DFT results

PBEsol run on chromium(III) oxychloride, freestanding sheet, uniaxially strained in-plane by -1%, normal to a shortest lattice vector finished: highest spin magnetic moment among all atomic sites = 2.373 μB, strain-induced change in total energy = 1.253 meV/atom, in-plane uniaxial stress (+ tensile, − compressive) = -1.926 N/m